First-principles data

Formula  Space group  Theory  Largest local moment [μ_B]  Magnetization [T]  Magnetic energy difference ΔE = E_other − EFM (lowest-energy other order) [meV per magnetic atom]
MnReO4  P-1  r²SCAN+U  4.04  0.00  -43.5